Calculated properties

| compound | space group | system | functional | remark | result |
|---|---|---|---|---|---|
| Nb atom inserted into amorphous Ni50Ta50 | - | relaxed from the largest voids, mean over sites | RPBE on r²SCAN geometries | not checked against measurements; a learned potential made the glass | incorporation energy with respect to bulk Nb 0.54 eV |
| (111) surface of germanium with one H atop every top-layer Ge atom | - | etch step Br2(g) → Br (on a further Ge and a further Ge) + Br (on a further H), with the surface's Ge-Ge and Ge-H parted, which frees HBr (the first reaction of Br2 near the Ge-Ge back bond of (*Ge)GeBr3; once the site has reacted with 2 HBr), 1.25 nm² cell | transition-state theory on r²SCAN+rVV10 | this method missed its lab check on barriers; a lower path may exist; another bond may react more easily; the saddle may be that of another motion | lg(r/s⁻¹) per free surface site at 25 °C, starting from the gas at a pressure of 1 Torr -8.3; lg(r/s⁻¹) per free surface site at 250 °C, starting from the gas at a pressure of 1 Torr -4.2; lg(r/s⁻¹) per free surface site at 600 °C, starting from the gas at a pressure of 1 Torr -1.8; log10 of the rate coefficient in s⁻¹ for crossing the activation barrier from the adsorbed state, 25 °C -4.7; log10 of the rate coefficient in s⁻¹ for crossing the activation barrier from the adsorbed state, 250 °C 2.3; log10 of the rate coefficient in s⁻¹ for crossing the activation barrier from the adsorbed state, 600 °C 6.1 |
| triclinic ordered GeSe0.25S0.75 | P-1 | point defect Si_i, an ordered alloy | HSE06 hybrid DFT | - | Si–S nearest-neighbour bond length for charge +4 2.14 Å; Si–S nearest-neighbour bond length for charge +2 2.13 Å; Si–S nearest-neighbour bond length for charge -2 2.10 Å |
| pristine Mo(110) | - | band of the antisymmetric Si-C stretch of CH3 bonded to Mo and Si (one mode per cell) at the reacting site before the step Cl* + SiMe3* → SiMe3Cl (earlier: SiMe3Cl dissociates at its bond to Cl), 1.1 nm² cell | DFT (PBEsol) | not checked against measurements | IR intensity per cell with the field normal to the surface 0.0 km/mol |